formula  space group  case  functional  remark  result
ordered Ga<sub>0.25</sub>Al<sub>1.75</sub>O<sub>3</sub>  R-3, #148  Cr<sub>Ga</sub>  r2SCAN, against HSE06's band edges  -  donor level below the CBM 5.44 eV; defect acceptor level above the valence band edge 6.31 eV; depth ΔE of the deepest defect level from the closer of E<sub>c</sub> and E<sub>v</sub> 1.96 eV
ordered Sn<sub>0.75</sub>Ge<sub>0.25</sub>O<sub>2</sub>  Immm, #71  P<sub>i</sub>  a hydrogen-like model (on r2SCAN's band mass)  a hydrogen-like estimate  donor level below the CBM 0.02 eV
ordered PbZr<sub>0.6</sub>Ti<sub>0.4</sub>O<sub>3</sub>  Cm, #8  Fe<sub>Ti</sub>  r2SCAN, against HSE06's band edges  -  donor level below the CBM 2.83 eV; defect acceptor level above the valence band edge 1.06 eV; depth ΔE of the deepest defect level from the closer of E<sub>c</sub> and E<sub>v</sub> 1.07 eV; defect emission peak energy 2.03 eV; classical capture barrier height in the configuration coordinate diagram 1.36 eV
La4Ti3O12  R-3  interstitial O  r2SCAN, against HSE06's band edges  -  donor level below the CBM 3.31 eV; defect acceptor level above the valence band edge 2.35 eV; depth ΔE of the deepest defect level from the closer of E<sub>c</sub> and E<sub>v</sub> 2.22 eV